DFT results

- amorphous SiO2 with one OH group to six Si (modelled as Si36O75H6), reaction Si-OH + H2 → Si-H + H2O of one molecule with one Si-OH bond, at one 1.62 Å bond picked as typical, with the attacked Si bonded to 4 O, and the leaving O to 1 H and 1 Si at an angle of 124° to the bond, in the product: r2SCAN+rVV10 (remark: the glass is a bond-switching model) separation between the Si under attack and the incoming molecule's attacking H 1.47 Å
- amorphous SiC:H dielectric whose H atomic fraction is 42% (represented by Si40C44H60), reaction Si-H + H2 → Si-H + H2 of one molecule with one Si-H bond, at one 1.47 Å bond picked for a low transition state, with the attacked Si bonded to 1 H and 3 C, and the leaving H to 1 Si, in the product: r2SCAN+rVV10 (remark: the glass is a bond-switching model) separation between the Si under attack and the incoming molecule's attacking H 1.47 Å
- methyl-terminated OSG (SiCOH) with Me/Si = 1.0 (Si22C22O33H66 cell), reaction Si-CH3 + H2 → Si-H + CH4 of one molecule with one Si-CH3 bond, at one 1.84 Å bond picked as typical, with the attacked Si bonded to 3 O and 1 C, and the leaving C to 3 H and 1 Si at angles of 110°, 111° and 113° to the bond, in the product: r2SCAN+rVV10 (remark: the glass is a bond-switching model) separation between the Si under attack and the incoming molecule's attacking H 1.47 Å
- OSG (SiCOH) with two methyl groups per three Si atoms (modeled as Si27C18O45H54), reaction Si-CH3 + H2 → Si-H + CH4 of one molecule with one Si-CH3 bond, at one 1.84 Å bond picked as typical, with the attacked Si bonded to 3 O and 1 C, and the leaving C to 3 H and 1 Si at angles of 110°, 110° and 111° to the bond, in the product: r2SCAN+rVV10 (remark: the glass is a bond-switching model) separation between the Si under attack and the incoming molecule's attacking H 1.47 Å
- hydrogenated amorphous silicon nitride (SiN:H) with 20% H (modelled as Si44N62H26), reaction Si-H + H2 → Si-H + H2 of one molecule with one Si-H bond, at one 1.49 Å bond picked for a low transition state, with the attacked Si bonded to 1 H and 3 N, and the leaving H to 1 Si, in the product: r2SCAN+rVV10 (remark: the glass is a bond-switching model) separation between the Si under attack and the incoming molecule's attacking H 1.49 Å